Y2ScGaN (No. 123) by r2SCAN meta-GGA => n(Ga 4p) per atom summed over filled states 2.6, Ga 4p-band center vs. E_F (occupied states) -1.87 eV, n(N 2p) per atom summed over filled states 4.2, N 2p-band center vs. E_F (occupied states) -4.27 eV
C13H21ClO4 (No. 2) by r2SCAN+rVV10 => n(Cl 3p) per atom summed over filled states 5.2, VBM-referenced center of mass of the occupied Cl 3p partial DOS -2.19 eV
SrMg5Sn2 (No. 71) by r2SCAN meta-GGA => n(Sn 5s) per atom summed over filled states 1.8, Sn 5s-band center vs. E_F (occupied states) -7.69 eV, n(Sn 5p) per atom summed over filled states 4.5, Sn 5p-band center vs. E_F (occupied states) -2.46 eV
FeCo2CuN (No. 123) by r2SCAN meta-GGA => n(N 2p) per atom summed over filled states 4.3, N 2p-band center vs. E_F (occupied states) -7.02 eV
Rh2AgSi (No. 123) by r2SCAN meta-GGA => n(Rh 4d) per atom summed over filled states 8.5, Rh 4d-band center vs. E_F (occupied states) -2.76 eV, n(Ag 4d) per atom summed over filled states 9.8, Ag 4d-band center vs. E_F (occupied states) -4.42 eV, n(Si 3p) per atom summed over filled states 2.6, Si 3p-band center vs. E_F (occupied states) -5.09 eV
KPtPaTe3 (No. 63) by r2SCAN+rVV10 => n(K 3p) per atom summed over filled states 6.0, VBM-referenced center of mass of the occupied K 3p partial DOS -14.78 eV, n(Pt 5d) per atom summed over filled states 9.1, VBM-referenced center of mass of the occupied Pt 5d partial DOS -3.06 eV, n(Pa 6d) per atom summed over filled states 3.0, n(Pa 5f) per atom summed over filled states 1.7
La(SeO3)2 (No. 14) by r2SCAN meta-GGA => n(La 5d) per atom summed over filled states 1.1, VBM-referenced center of mass of the occupied La 5d partial DOS -3.26 eV, n(La 4f) per atom summed over filled states 0.2, VBM-referenced center of mass of the occupied La 4f partial DOS -2.11 eV, n(Se 4p) per atom summed over filled states 2.0, VBM-referenced center of mass of the occupied Se 4p partial DOS -4.75 eV
ZrNi2Pd (No. 123) by r2SCAN meta-GGA => n(Zr 4d) per atom summed over filled states 3.1, Zr 4d-band center vs. E_F (occupied states) -3.92 eV, n(Ni 3d) per atom summed over filled states 8.9, Ni 3d-band center vs. E_F (occupied states) -2.62 eV, n(Pd 4d) per atom summed over filled states 9.2, Pd 4d-band center vs. E_F (occupied states) -4.69 eV
MgNb2Rh3Bi3 (No. 9) by r2SCAN meta-GGA => n(Nb 4d) per atom summed over filled states 4.1, VBM-referenced center of mass of the occupied Nb 4d partial DOS -2.16 eV, n(Rh 4d) per atom summed over filled states 8.4, VBM-referenced center of mass of the occupied Rh 4d partial DOS -2.75 eV, n(Bi 6s) per atom summed over filled states 1.6, VBM-referenced center of mass of the occupied Bi 6s partial DOS -11.41 eV
In2Ta3Cl9 (No. 12) by r2SCAN+rVV10 => n(In 5s) per atom summed over filled states 1.9, VBM-referenced center of mass of the occupied In 5s partial DOS -3.37 eV, n(In 5p) per atom summed over filled states 0.7, n(Ta 5d) per atom summed over filled states 3.5, VBM-referenced center of mass of the occupied Ta 5d partial DOS -3.35 eV, n(Cl 3p) per atom summed over filled states 5.3
Nb2Cr4Al3C3 (C2/c) by r2SCAN meta-GGA => n(Nb 4d) per atom summed over filled states 4.1, Nb 4d-band center vs. E_F (occupied states) -3.21 eV, n(Cr 3d) per atom summed over filled states 5.1, Cr 3d-band center vs. E_F (occupied states) -2.65 eV, n(Al 3p) per atom summed over filled states 2.3, Al 3p-band center vs. E_F (occupied states) -3.79 eV
C14H16N2OS (No. 4) by r2SCAN+rVV10 => n(C 2p) per atom summed over filled states 2.9, VBM-referenced center of mass of the occupied C 2p partial DOS -4.57 eV, n(H 1s) per atom summed over filled states 0.7, VBM-referenced center of mass of the occupied H 1s partial DOS -5.24 eV, n(O 2p) per atom summed over filled states 4.2, VBM-referenced center of mass of the occupied O 2p partial DOS -4.59 eV